Simulation summary

1. HgCdTe₂ (space group #115): r2SCAN (remark: doubtful: the gap is so narrow that the bands may be inverted) me* 0.02 m_e
2. RuPt₂NiAl₄ (space group #65), biaxially strained by -1% in the (010) plane: PBEsol near-Fermi-level density of states (DOS, window half-width ≈ 0.2 eV) 0.300 states/eV per atom, energy relative to the unstrained structure 1.565 meV atom⁻¹, average in-plane stress (tensile positive) -2.069 GPa
3. Al₂TeS₄ (space group #12), +4.5% shear, axes [010] and [100]: rMS-RPBEl me* 0.48 m_e
4. CaCo₂Pb₂ (space group #139): r2SCAN density 8.988 g cm⁻³, mean nearest-neighbour distance 2.705 Å, unit-cell parameter a 4.248 Å, c 11.72 Å, average of the 4 shortest interatomic distances from the Pb site 2.537 Å
5. Y₂Pt₂In (space group #127): SevenNet-l3i5 (machine-learned potential) (remark: without LO-TO splitting) maximum zone-center phonon frequency (no LO-TO splitting) 176 cm⁻¹
6. Sc₂YAlN₄ (space group #35): r2SCAN formation energy -1.8 eV per atom
7. Hg₂Mg₂SeTe₃ (space group #156): r2SCAN (remark: doubtful: the gap is so narrow that the bands may be crossed or inverted) calculated Eg 0.1 eV
8. ScPt₂Zn₂ (space group #123): r2SCAN (remark: without LO-TO splitting) maximum zone-center phonon frequency (no LO-TO splitting) 237 cm⁻¹